DFT results

Crystal & Case & Theory & Remark & Harmonic wavenumber (intensity-weighted mean) [cm-1] & Harmonic wavenumber with D in place of H [cm-1] \\
\hline
(101) surface of α-cristobalite SiO₂ with 4.9 Q³ silanols/nm² & band of the rock of CH3 bonded to C (the highest in wavenumber of 5 such; 3 modes per cell) at the reacting site after the step O-H* + Hf(OiPr)4 → O-Hf(OiPr)3* + iPrOH, 1.6 nm² cell & r2SCAN+rVV10 & such values missed their lab check in r2SCAN+rVV10; the product may have lower forms & 1184 & 1010 \\